Simulation summary

[LDA] RhNiCu in #99: magnetic moment = 0.24 μB/atom
[r2SCAN] IrPdO4 in Cmmm, +0.75% biaxial strain in the (001) plane: magnetic moment = 0.21 μB/atom
[HSE12s] PrGaSe2 in #6: magnetic moment = 0.50 μB/atom
[MS1] Mn3AgAs in #115: magnetic moment = 0.00 μB/atom
[PBEsol] TiV2Mn3 in P4/mmm, on the lattice of TiNb2Mn3 (remark: doubtful): magnetic moment = 0.13 μB/atom
[PBEsol] CrLi8 in I4/mmm: magnetic moment = 0.54 μB/atom
[r²SCAN+rVV10] MnCdZnO3 in #164, on the lattice of MgCdZnO3: magnetic moment = 0.83 μB/atom
[LDA] Cu3Rh2Pt in #156, on the lattice of Ru3Rh2Pt: magnetic moment = 0.00 μB/atom
[vdW-DF-cx] CsOsF6 in #148, +3% uniaxial strain along [1-100], other dimensions held: magnetic moment = 0.38 μB/atom
[r²SCAN+rVV10] MnPtNi4 in #65, +1.5% uniaxial strain along [100]: magnetic moment = 1.17 μB/atom
[LDA] Pd2CoNi in #12: magnetic moment = 0.79 μB/atom
[r2SCAN] Co5Ir in #12: magnetic moment = 1.73 μB/atom
[r²SCAN+rVV10] TaMo2CrO6 in R3 (remark: doubtful): magnetic moment = 0.10 μB/atom
[r2SCAN] VBiTe in Pmn21 (remark: not the ground state): magnetic moment = 0.83 μB/atom
[HISS] MnFe2Co3 in P4/mmm: magnetic moment = 2.42 μB/atom
[HSE06] Er2SbO2 in #139, on the lattice of La2SbO2: magnetic moment = 1.19 μB/atom